1. Hf3GeSi4O16 [P1]: PBE0 (remark: doubtful: it includes the strain energy of another functional's geometry) mixing enthalpy with respect to P21 HfSiO4 and P21 GeSiO4 -5.990 meV atom⁻¹